Calculated properties

According to r2SCAN+rVV10, the etch step (*C)2(*CH)CH + CH3(g) → (*C)2(*CH)C• + CH4(g) (CH3• taking H) on diamond(100)-(2×1), with one H on each dimer atom (1.01 nm² cell) (remark: its k-points omit Γ, so the gap may be too wide) has a vacuum-aligned HOMO level of the starting slab of -4.66 eV, a lowest unoccupied level of the slab relative to the vacuum level before reaction of -0.30 eV and an E<sub>HOMO</sub> of the reacted slab (E<sub>vac</sub> = 0, any gas product removed) of -4.33 eV.